First-principles data

- zinc-blende Si0.5Ge0.5, vacancy-P pair (V_Si–P_Si), an ordered alloy, charge 0, spin 1/2, about C1 symmetry, nucleus: Ge with 3 Si at 2.40 to 2.41 Å, with the most spin: PBEsol on HSE06 geometries (remark: the ground state is unsure; the isotropic part lacks core polarization) isotropic hyperfine coupling A_iso of the ⁷³Ge nucleus -136 MHz, anisotropic ⁷³Ge hyperfine coupling constant b (A∥ = a + 2b) -12.5 MHz
- α-quartz GeO2 [P3121], B on Ge's site, charge 0, spin 1/2, about C1 symmetry, nucleus: Ge with 4 O at 1.73 to 1.78 Å, 1.78 Å from the atom with the most spin: PBEsol on HSE06 geometries (remark: the isotropic part lacks core polarization) isotropic hyperfine coupling A_iso of the ⁷³Ge nucleus 24.1 MHz, anisotropic ⁷³Ge hyperfine coupling constant b (A∥ = a + 2b) 0.38 MHz
- diamond-cubic Ge [Fd-3m], monovacancy (V_Ge), at the measured lattice, charge -3, spin 1/2, about C1 symmetry, nucleus: Ge with 4 Ge at 2.46 to 2.52 Å, 5.63 Å from the atom with the most spin: DD-PBE0 on HSE06 geometries (remark: probably depends on the cell's size; sensitive to the k-mesh; the isotropic part lacks core polarization) isotropic hyperfine coupling A_iso of the ⁷³Ge nucleus -5.90 MHz, anisotropic ⁷³Ge hyperfine coupling constant b (A∥ = a + 2b) -0.93 MHz
- β-N4Si3, Ge-on-N substitution (Ge_N), charge +2, spin 1/2, on the N site with 3 Si at a mean 1.73 Å, about C1 symmetry, nucleus: Ge with 1 N at 2.07 Å and 3 Si at 2.23 to 2.35 Å, part of the defect and with the most spin: PBEsol on HSE06 geometries (remark: this charge is never the stable one; the isotropic part lacks core polarization) isotropic hyperfine coupling A_iso of the ⁷³Ge nucleus 10.7 MHz, anisotropic ⁷³Ge hyperfine coupling constant b (A∥ = a + 2b) -24.3 MHz
- α-quartz SiO2 [P3221], Ge on Si's site next to Ge on Si's site, charge -1, spin 1/2, about C1 symmetry, nucleus: Ge with 4 O at 1.72 to 1.75 Å, part of the defect, 2.87 Å from the atom with the most spin: PBEsol on HSE06 geometries (remark: this charge is never the stable one; the isotropic part lacks core polarization) isotropic hyperfine coupling A_iso of the ⁷³Ge nucleus -11.4 MHz, anisotropic ⁷³Ge hyperfine coupling constant b (A∥ = a + 2b) 0.23 MHz